Q: What does DFT (PBEsol) give for rhombohedral Rb3Sc2AlSb3H3 (R3, rhombohedral)?
A: The volume is 28.9 Å³/atom.

Task: estimate the DFT (r2SCAN) result for tetragonal BaCoCuP2 (I-4m2, tetragonal).
Answer: density 5.729 g/cm³, mean distance to the nearest neighbour 2.480 Å, lattice constant a 3.906 Å, lattice constant c 12.23 Å and mean distance from the Cu site to its 4 nearest neighbours 2.259 Å

Task: estimate the DFT-LDA result for tetragonal RhNi2Co3 (P4/mmm, tetragonal) (remark: doubtful: it includes the strain energy of another functional's geometry).
Answer: energy of formation 0.11 eV/atom

Task: estimate the PET-OMat-S (machine-learned potential) result for tetragonal Ga4Al2Sb3As3 (P-4m2, tetragonal).
Answer: volume 26.8 Å³/atom

Task: estimate the DFT (PBEsol) result for HfNb2WN4 (Pmm2) (remark: without LO-TO splitting).
Answer: top optical phonon 649 cm-1

Q: What does DFT (PBEsol) give for monoclinic Pb2GeSiO8 (C2/m, monoclinic) (remark: without LO-TO splitting)?
A: The top optical phonon is 729 cm-1.

Task: estimate the DFT (r2SCAN) result for AlGaN2 (P3m1) (4 + 4 superlattice).
Answer: mean lattice thermal conductivity at 300 K 132.4 W/(m K), lattice thermal conductivity across the c axis at 300 K 168.7 W/(m K), lattice thermal conductivity along the c axis at 300 K 59.89 W/(m K) and mean lattice thermal conductivity at 300 K with a single isotope of each element 144.6 W/(m K)

Task: estimate the DFT (r2SCAN) result for tetragonal Sr2Cr3As2O2 (I-4m2, tetragonal) (biaxially strained by -1% in the (001) plane).
Answer: lattice constant a 4.011 Å, lattice constant c 18.83 Å, density 5.625 g/cm³, mean distance to the nearest neighbour 2.372 Å, shortest distance from O to its first shell of neighbours 2.005 Å and longest distance from O to its first shell of neighbours 2.005 Å

Q: What does r2SCAN+rVV10 give for SnCdSeTe (Pmn21) (on the lattice of SnGeSeTe)?
A: The lowest optical phonon at the zone centre (negative if imaginary) is 22.54 cm⁻¹.

Q: What does r2SCAN+rVV10 give for TaGa2F8 (C2/m)?
A: The density is 5.132 g/cm³, the mean distance to the nearest neighbour is 1.861 Å, the lattice constant a is 13.41 Å, the lattice constant b is 4.975 Å, the lattice constant c is 4.630 Å and the mean distance from the Ga site to its 4 nearest neighbours is 2.270 Å.

Q: What does DFT (PBEsol) give for InTaTe4 (P2/c)?
A: The energy of formation is -0.14 eV/atom.

Q: What does PET-MAD-S 1.6+D3(BJ) (machine-learned potential) give for tetragonal TiSi4C5 (I-4m2, tetragonal)?
A: The elastic constant C44 is 123.3 GPa, the Poisson's ratio (Hill average) is 0.253, the longitudinal speed of sound in a polycrystal is 10.37 km/s, the transverse speed of sound in a polycrystal is 5.969 km/s and the elastic Debye temperature is 893.9 K.

Q: What does r2SCAN+D3(BJ) give for BiRhI6 (C2)?
A: The lowest optical phonon at the zone centre (negative if imaginary) is 18.77 cm⁻¹.

Q: What does MACE-MPA-0+D3(BJ) (machine-learned potential) give for Sr2TaNbO7 (Cm)?
A: The volume is 18.1 Å³/atom.

Q: What does EAM (force field) give for cubic PtAl7 (Fm-3m, cubic) (remark: without LO-TO splitting)?
A: The top optical phonon is 331 cm-1.

Q: What does DD-r2SCANH give for CO2 (C2) (-1% biaxial strain in the (001) plane)?
A: The calculated band gap is 12.53 eV.

Q: What does PBEsol+SOC give for cubic PtAlSi (F-43m, cubic)?
A: The energy of formation is -0.76 eV/atom.

Q: What does DFT (PBEsol) give for hexagonal Sc3Pd2Mg3Si (P-62m, hexagonal) (remark: doubtful)?
A: The density of states within about 0.2 eV of the Fermi level is 0.654 states/eV per atom.

Task: estimate the MACE-MPA-0+D3(BJ) (machine-learned potential) result for tetragonal CsLiCdTe2 (I-4m2, tetragonal).
Answer: lowest optical phonon at the zone centre (negative if imaginary) 47.82 cm⁻¹

Q: What does AM05 give for trigonal AgTlGeCl6 (P312, trigonal)?
A: The hole mass (harmonic mean over directions) is 1.792 m_e.

Task: estimate the DFT (PBEsol) result for tetragonal TiRhAl2 (P4/mmm, tetragonal).
Answer: elastic constant C13 123.2 GPa, elastic constant C33 180.5 GPa, elastic constant C44 120.6 GPa, Poisson's ratio (Hill average) 0.270, longitudinal speed of sound in a polycrystal 6.649 km/s and transverse speed of sound in a polycrystal 3.731 km/s

Q: What does DFT (r2SCAN) give for tetragonal CsKGa2S4 (I422, tetragonal)?
A: The volume is 26.0 Å³/atom.

Q: What does HSE12s+SOC give for rhombohedral PdPbF6 (R-3, rhombohedral) (biaxially strained by -1% in the (0001) plane) (remark: doubtful: it relaxed to a cell whose proportions differ from the given one's by over 8%)?
A: The calculated smallest direct gap is 3.596 eV, the energy relative to the unstrained cell is 0.106 meV/atom and the mean in-plane stress, positive in tension is -0.072 GPa.

Q: What does DFT (PBEsol) give for orthorhombic Pb3GeSn2S2Se4 (Amm2, orthorhombic)?
A: The volume is 25.9 Å³/atom.

Task: estimate the DFT (PBEsol) result for orthorhombic Mo4Pt3Rh (Cmm2, orthorhombic).
Answer: energy of formation -0.35 eV/atom

Q: What does AM05 give for tetragonal Zr2MoAu (P4/mmm, tetragonal)?
A: The calculated band gap is 0.00 eV.

Q: What does RPA@r2SCAN give for rhombohedral NaAlS2 (R-3m, rhombohedral)?
A: The energy of formation is -1.27 eV/atom.

Task: estimate the MACE-MPA-0 (machine-learned potential) result for trigonal RbScZnBr6 (P312, trigonal).
Answer: volume 36.5 Å³/atom

Q: What does HISS give for tetragonal Y6Hg2AlIn3 (I4mm, tetragonal)?
A: The density of states within about 0.4 eV of the Fermi level is 0.459 states/eV per atom.

Task: estimate the vdW-DF result for Sc3RhNi2 (P4/mmm).
Answer: energy of formation -0.71 eV/atom

Task: estimate the DFT (r2SCAN) result for trigonal Zn2Hg4Se5Te (P3m1, trigonal) (+3% biaxial strain in (10-10), no Poisson relaxation).
Answer: lowest optical phonon at the zone centre (negative if imaginary) 18.26 cm⁻¹

Task: estimate the DFT (PBEsol) result for CsNa2Bi (Pmmn).
Answer: energy of formation -0.39 eV/atom